DFT results

Within vdW-DF3-opt1, a substitutional Cu impurity at the Ge site in Hf2Ge in No. 140 (1 out of 8) is found to have a density of states within about 0.4 eV of the Fermi level of 0.653 states/eV per atom.
Within HSE06 hybrid DFT, a substitutional N impurity at the O site (5-fold site) in CaPdO3 in No. 63 (1 out of 30) is found to have a lattice constant a of 3.074 Å, a lattice constant b of 9.930 Å, a lattice constant c of 7.307 Å, a mean distance from the doped site to its 2 nearest neighbours of 1.959 Å and a change in volume per atom of 0.390 %.
Within HSE12s, an ordered Hg0.6Zn0.4Te(010) slab in No. 44 (film thickness 11.2 Å) is found to have an ionization potential of 5.49 eV.
Within HISS, Ca2Au4SO7 in P1 (close pair) is found to have a theoretical widest gap near the Fermi level of 3.055 eV and a theoretical gap between filled and empty levels of 3.055 eV.
Fe substituting for Rh in Rh6B2Sn3Bi2 in P-62m (1 in 12) was studied in DFT-LDA, where its density of states within about 0.4 eV of the Fermi level equals 0.455 states/eV per atom.
Ni3AuSn6 in No. 166 was studied in r2SCAN meta-GGA, where its lattice constant a equals 4.273 Å, its lattice constant c equals 37.60 Å, its density equals 9.091 g/cm³, its mean distance to the nearest neighbour equals 2.650 Å and its shortest distance between two atoms equals 2.613 Å.
a RhCu3Al6(11-20) slab in No. 156 (film thickness 6.2 Å) was studied in r2SCAN+D3(BJ) (remark: doubtful: it includes the strain energy of another functional's geometry), where its surface energy equals 1.72 J/m2.
A substitutional Cd impurity at the Ni site in nickel orthosilicate spinel (1 out of 8) was studied in r2SCAN meta-GGA, where its net spin moment of the cell equals 14 μB and its largest spin moment on one atom equals 1.689 μB.
Mg3PtPd in No. 63 was studied in HSE06 hybrid DFT, where its density of states within about 0.2 eV of the Fermi level equals 0.306 states/eV per atom.
Within r2SCAN+rVV10, a Ba2Nb2O7(110) slab in No. 12 (film thickness 18.6 Å) is found to have an ionization potential of 6.34 eV.
Within DFT-LDA, a free-standing 2D crystal of vanadium oxytrifluoride (VOF3) in No. 36 (N = 2 layers) is found to have an electron affinity of 6.58 eV.
Within EV93, a substitutional P impurity at the Se site in Hf2N2Se in No. 71 (1 out of 5) is found to have a net spin moment of the cell of 0.996 μB and a largest spin moment on one atom of 0.319 μB.
The (010) surface of Pb5S3Te2 in R-3m (8.7 Å film) was studied in HISS, where its ionization potential equals 5.08 eV.
ZrTi2Sn2Se10 in No. 12 was studied in HSE06+D3(BJ), where its theoretical band gap equals 0.72 eV.
Within WC, the (100) surface of MgHgTe2 in Pmn21 (6.9 Å film) is found to have a theoretical smallest direct gap of 1.702 eV.
Within DFT (PBEsol), CrMo3C2N2 in P3m1 (remark: without LO-TO splitting) is found to have a highest zone-center phonon of 718 cm-1.